DFT results

Crystal & Case & Method & Remark & C_Q (e²qQ/h) of ⁶⁷Zn [MHz] & Electric-field-gradient (EFG) asymmetry η \\
\hline
low-density amorphous InGaZnO$_4$ (4.75 g/cm³) & Zn atom (bonded to 3 O; 3.21 Å from the defect) at an O vacancy (charge 0; the missing O was bonded to 1 In and 2 Ga; nearest metals Ga at 1.5 Å, In at 1.9 Å, Ga at 2.7 Å, Zn at 3.2 Å and Zn at 3.3 Å) & r2SCAN meta-GGA & such values missed their lab check; a learned potential made the glass & 51.9 & 0.39 \\